Simulation summary

At the DFT-r2SCAN level, CsV2TeO8 (P-3, trigonal) shows an Im ε_inter at ħω = 0.5 eV of 0.00, an Im ε_inter at ħω = 0.75 eV of 0.00, an Im ε_inter at ħω = 1 eV of 0.00, an Im ε_inter at ħω = 1.25 eV of 1.7, an Im ε_inter at ħω = 1.5 eV of 6.6 and an Im ε_inter at ħω = 2 eV of 0.02. According to r²SCAN shifted to the HSE06 gap + SOC, Bi(NO3)3 (P21/c, monoclinic) has a long-wavelength limit of the optical refractive index n_∞ of 1.83, an optical dielectric constant of 3.36, a refractive index at a wavelength of 589 nm of 1.88, a long-wavelength birefringence of 0.092, a birefringence at 589 nm of 0.096 and an Abbe no. of 26.